Calculated properties

Q: What does LAK give for ferroelectric LiTaO3 in R3c (+1.12% shear strain between [0001] and [11-20])?
A: The mean electron mass is 1.01 electron masses.

Q: What does DFT-LDA give for BaYCu2Pb2 in P-3m1?
A: The volume is 24.6 Å³ per atom.

Task: estimate the PBEsol+DMFT result for a sheet of WMo2S6 (+1.5% biaxial strain in its plane).
Answer: largest lasting moment of a d shell in the paramagnet 0.000 μB and largest instantaneous moment of a d shell 1.723 μB

Q: What does hybrid DFT (HSE06) give for Ti2RuNi2Si5 in I4mm (I4mm order with 69% unlike pairs) (remark: doubtful: it includes the strain energy of another functional's geometry)?
A: The energy of formation is -0.48 eV per atom.

Task: estimate the hybrid DFT (HSE06) result for HgTl2PbBr4 in C2/m.
Answer: mean electron mass 0.33 electron masses

Q: What does MS-B86bl give for Mn4WIn3 in P4/mmm?
A: The density of states within about 0.2 eV of the Fermi level is 0.788 states/eV per atom, the spin polarisation near the Fermi level is -21.82 % and the largest spin moment on one atom is 3.370 μB.

Q: What does DFT (r2SCAN) give for NbRu4Ge3 in I4/mmm?
A: The volume is 14.2 Å³ per atom.

Task: estimate the DFT (r2SCAN) result for LaCu2O4 in I41/a.
Answer: energy of formation -1.89 eV per atom